Calculated properties

Q: What does LDA give for monoclinic Zn2HgS2Se (No. 8)?
A: The transverse sound velocity v_t of the polycrystalline aggregate is 2.111 km/s and the Debye temperature Θ_D from the average sound velocity is 254.3 K.

Q: What does r²SCAN give for GeVFeO4 (P212121)?
A: The maximum site-projected spin moment is 3.630 μB.

Task: estimate the PBEsol result for rhombohedral ordered CdSe0.5Te0.5 (No. 160) (biaxial ε_∥ = +1.5%, (0001) plane).
Answer: lowest optical phonon frequency at Γ (imaginary shown as negative) 30.94 cm⁻¹

Task: estimate the PBE result for hexagonal MgSe (No. 186) (remark: without LO-TO splitting).
Answer: ω_max(Γ) 313 cm⁻¹